Computed values

Experimentally, unstrained CdSe (sphalerite, F-43m) has a band gap of 1.7 eV (300 K, direct). At the r²SCAN-L level, cubic CdSe in No. 216 (biaxially strained by -3% in the (110) plane) shows a theoretical band gap of 0.77 eV.
At the HSEsol level, Na3 S1 Se3 Ta1 in No. 8 shows a volume of 30.6 Å³/atom.
At the PET-OMAD-S (machine-learned potential) level, wurtzite CdO shows a mean lattice thermal conductivity at 300 K of 10.15 W/(m K), a lattice thermal conductivity across the c axis at 300 K of 9.362 W/(m K), a lattice thermal conductivity along the c axis at 300 K of 11.72 W/(m K) and a mean lattice thermal conductivity at 300 K with a single isotope of each element of 10.46 W/(m K).
At the DFT-PBEsol level, Ba1 O7 Te2 Zn1 in No. 40 (P = 2.5 GPa) shows a lowest optical phonon at the zone centre (negative if imaginary) of 58.80 cm⁻¹, a mean electronic relative permittivity of 4.503 and a long-wavelength refractive index (mean over directions) of 2.122.
At the DFT-PBEsol level, B5N4As in I-4m2 shows a density of states within about 0.2 eV of the Fermi level of 0.061 states/eV per atom, a shear modulus (Hill average) of 233.0 GPa, a Young's modulus (Hill average) of 555.7 GPa, an elastic constant C11 of 571.6 GPa, an elastic constant C12 of 117.3 GPa and an elastic constant C13 of 194.8 GPa.
According to PET-OMat-S (machine-learned potential), K1 Rb1 Te5 in No. 8 has a lowest optical phonon at the zone centre (negative if imaginary) of 40.46 cm⁻¹.
Experimentally, unstrained KGaSnS4 (cubic, Pa-3) has a band gap of 2.1 eV. At the CAM-B3LYP level, KGaSnS4 in I-4 (+1.5% biaxial strain in the (001) plane) shows a theoretical smallest direct gap of 6.103 eV.
At the DFT-HSE06 level, Cr1 Ta3 in No. 123 (biaxially strained by -1% in the (100) plane) shows a volume of 16.3 Å³/atom.
According to SevenNet-0 (machine-learned potential), Mg1 Se2 Ti3 Zr3 in No. 189 has a shear modulus (Hill average) of 21.59 GPa, a Young's modulus (Hill average) of 60.53 GPa, an elastic constant C11 of 141.0 GPa, an elastic constant C12 of 88.35 GPa, an elastic constant C13 of 97.94 GPa and an elastic constant C33 of 100.0 GPa.
According to DFT-HSE06, Mg1 Nb1 Ti2 in No. 123 (lattice fixed to that of Ti₂NbIn) has a density of states within about 0.2 eV of the Fermi level of 0.935 states/eV per atom and a mean Fermi velocity of 3.313 10⁵ m/s.
According to DFT-PBEsol, Cr1 V4 in No. 166 has a volume of 12.5 Å³/atom.
According to r²SCAN+D3(BJ)-ATM, ordered CaSe₀.₈Te₀.₂ in No. 87 has a hole mass (harmonic mean over directions) of 0.416 m_e.
At the MS2 level, RbLi2SbBr6 in R-3 (+0.8% biaxial strain in the (0001) plane) shows an energy relative to the unstrained cell of 0.426 meV/atom and a mean in-plane stress, positive in tension of 0.266 GPa.
According to DFT (LDA), Ca6 F1 N1 Pb1 Sn1 in No. 216 has a volume of 22.0 Å³/atom.
According to DFT-r2SCAN, BaSr3Ga4In4 in Pm has a lowest optical phonon at the zone centre (negative if imaginary) of 61.46 cm⁻¹.
According to DFT-r2SCAN, Ga2Y3N5 in R3m has a lowest optical phonon at the zone centre (negative if imaginary) of 28.88 cm⁻¹, a mean electronic relative permittivity of 6.701 and a long-wavelength refractive index (mean over directions) of 2.589.